Calculated properties

Within WC, B2 W₀.₅Mo₀.₅ (6 GPa) (remark: doubtful: it includes the strain energy of another functional's geometry) is found to have a ΔH relative to the CuPt structure type of -421.9 meV atom⁻¹.